[r2SCAN+D3(BJ)-ATM] orthorhombic Pt3Ru5 (space group Cmm2, orthorhombic), Pt_Ru^0 (next to 6 Pt and 6 Ru), cell size N_atoms = 32: density of states within about 0.4 eV of the Fermi level = 1.195 states/eV per atom
[r2SCAN] Zr5Al2Sb (space group Fmmm): density of states within about 0.4 eV of the Fermi level = 1.049 states/eV per atom
[r2SCAN+D3(BJ)] GeSbTe (space group Pnna), sheet, 1 layer: calculated band gap = 1.49 eV
[r2SCAN] IrCo5 (space group Cm), neutral Co vacancy (site 2 of 5), 36-atom cell, Co-rich: formation energy = 1.81 eV
[TM] cubic ZnCuNiZr (space group F-43m, cubic), Pt_Ni, sublattice concentration 1/8: density of states within about 0.4 eV of the Fermi level = 0.679 states/eV per atom
[r2SCAN] monoclinic IrFeCa2O6 (space group C2/m, monoclinic), Va_O^0 (3-fold site), cell size N_atoms = 40 (remark: not the ground state; doubtful): density of states within about 0.4 eV of the Fermi level = 0.321 states/eV per atom, spin polarisation near the Fermi level = -18.61 %, net spin moment of the cell = 22.09 μB, largest spin moment on one atom = 3.918 μB
[r2SCAN+D3(BJ)-ATM] monoclinic La2SiO5, B_Si, sublattice concentration 1/4: net spin moment of the cell = 1 μB, largest spin moment on one atom = 0.518 μB
[PET-OMat-S (machine-learned potential)] orthorhombic Sn2Al2Sr3 (space group Immm, orthorhombic): formation energy = -0.51 eV per atom
[PBEsol] monoclinic Zr6HfN7 (space group C2/m, monoclinic), Va_N^0 (site 3 of 4), supercell size: 28 atoms, reference: pure elements: formation energy = 3.40 eV
[rMS-RPBEl] monoclinic Ti3GeO8 (space group P2, monoclinic): calculated widest gap near the Fermi level = 2.524 eV, calculated gap between filled and empty levels = 2.524 eV
[PBEsol] trigonal AlGa2NAs2 (space group P3m1, trigonal): density of states within about 0.4 eV of the Fermi level = 0.097 states/eV per atom, shear modulus (Hill average) = 34.87 GPa, Young's modulus (Hill average) = 91.75 GPa, elastic constant C11 = 120.8 GPa, elastic constant C12 = 66.18 GPa, elastic constant C13 = 48.78 GPa
[LDA] tetragonal Ca4GeP (space group P4/mmm, tetragonal), Sc_Ca, sublattice concentration 1/16: density of states within about 0.4 eV of the Fermi level = 0.485 states/eV per atom
[r2SCAN] tetragonal Sc4PS4 (space group I4/m, tetragonal), Va_Sc^0, cell size N_atoms = 36: density of states within about 0.4 eV of the Fermi level = 0.164 states/eV per atom
[OFR2] MgPt2In (space group I4/mmm), neutral Pt-on-Mg antisite, 32-atom cell: density of states within about 0.4 eV of the Fermi level = 0.289 states/eV per atom
[r2SCAN-L] tetragonal Ni2VSi3 (space group P-4m2, tetragonal), Mo_V, sublattice concentration 1/4 (remark: doubtful: it includes the strain energy of another functional's geometry): substitution energy = 0.94 eV
[PET-MAD-S 1.6 (machine-learned potential)] orthorhombic ordered InP0.2As0.2Sb0.6 (space group Imm2, orthorhombic), Va_In^0 (site 4 of 5), supercell size: 30 atoms, reference: pure elements: formation energy = 3.13 eV
[SCAN+rVV10] In2Al4N3P3 (space group P3m1), neutral N vacancy (site 2 of 3), 48-atom cell, from the pure elements (remark: doubtful: it includes the strain energy of another functional's geometry): formation energy = 2.66 eV
[r2SCAN+rVV10] monoclinic TaLaO4 (space group P21/c, monoclinic), Sn_Ta, doped with 25% tin: net spin moment of the cell = 1 μB, largest spin moment on one atom = 0.191 μB
[HSE06] Ca4NiO6 (space group R-3c), Se substituting for O, 1 in 24: calculated widest gap near the Fermi level = 2.057 eV, calculated gap between filled and empty levels = 2.057 eV, net spin moment of the cell = 2 μB, largest spin moment on one atom = 0.886 μB
[r2SCAN+rVV10+SOC] orthorhombic PbSn3Se2Te2 (space group Fmm2, orthorhombic): volume = 30.5 Å³ per atom
[GW (G₀W₀@r2SCAN)] chalcopyrite AlCuTe2, Fe_Cu, sublattice concentration 1/8: calculated gap between filled and empty levels = 0.583 eV
[LDA] rhombohedral Ni2Fe2Mn (space group R-3m, rhombohedral), (0001) surface, t_film = 8.0 Å: density of states within about 0.2 eV of the Fermi level = 1.277 states/eV per atom, spin polarisation near the Fermi level = -47.16 %, largest spin moment on one atom = 3.068 μB
[r2SCAN] rhombohedral InScO (space group R-3m, rhombohedral), (10-11) surface, t_film = 11.8 Å: mean distance to the nearest neighbour = 2.307 Å, distance between the film's outermost nuclei = 10.35 Å, shortest distance between two atoms = 2.019 Å
[r2SCAN] orthorhombic ordered Hf1.5Ti2.5Zn (space group Amm2, orthorhombic): density of states within about 0.4 eV of the Fermi level = 1.096 states/eV per atom, energy of mixing from Ti4Zn and Hf4Zn in the I4/mmm structure = 22.48 meV/atom
[PBEsol] ZnTi2Zr3, slab cut parallel to the (110) plane, ~9 Å thick: density of states within about 0.2 eV of the Fermi level = 1.470 states/eV per atom
[PBEsol] orthorhombic AlPd2 (space group Pnma, orthorhombic), Ga_Pd (site 2 of 2), sublattice concentration 1/16: substitution energy = 0.44 eV
[HSE06] tetragonal Au2Sr2Sb (space group P4/mbm, tetragonal) (remark: doubtful: it includes the strain energy of another functional's geometry): formation energy = -0.76 eV per atom
[PBEsol+D3] monoclinic ordered Ga0.75Al0.25P0.375As0.625 (space group Pm, monoclinic), Va_As^0 (site 2 of 5), cell size N_atoms = 32 (remark: doubtful): net spin moment of the cell = 0.478 μB, largest spin moment on one atom = 0.143 μB
[PBEsol] YSc3In2N6 (space group Pm), Sn substituting for In (site 2 of 2), 1 in 4: substitution energy = 0.59 eV
[r2SCAN+D3(BJ)] trigonal ordered TiPtS0.5Se3.5 (space group P3m1, trigonal): lattice constant a = 3.623 Å, lattice constant c = 22.68 Å
[HSE06] W3Mo2Ge2Si8 (space group C2/m) (remark: doubtful: it includes the strain energy of another functional's geometry): formation energy = -0.34 eV per atom
[r2SCAN] tetragonal Cr2SrAs2 (space group I4/mmm, tetragonal), Cr_i^0, cell size N_atoms = 25 (remark: not the ground state; doubtful): largest shift of a host atom = 0.704 Å